{"compound": "Sr4Pt3AuAs4", "space_group": "Pmm2", "method": "revTPSS", "remark": "doubtful", "mean density of states in a window of roughly ±0.4 eV centred on EF [states/eV per atom]": 0.413}